SCAN gives a neutral O-site vacancy (V_O) in cubic NaLuPd6O8 [Pm-3] (pure-element reservoirs, 32-atom supercell) (remark: doubtful: it includes the strain energy of another functional's geometry) a formation energy of 3.4 eV. SCAN gives monoclinic Ba2Sr2SnS5 [Cm] a hole conductivity effective mass (directional harmonic mean) of 0.434 m_e and a median of the energy distribution of optical transitions of 5.025 eV. r2SCAN+SOC gives the (100) surface of SrCuGaN [P4/nmm] (11.2 Å film) a DOS near EF (about ±0.2 eV) of 0.240 states/eV per atom. PBEsol predicts that a neutral Ti-site vacancy (V_Ti) in hexagonal Ti2NAs [P6_3/mmc] (pure-element reservoirs, 32-atom supercell) has a formation energy of 3.7 eV.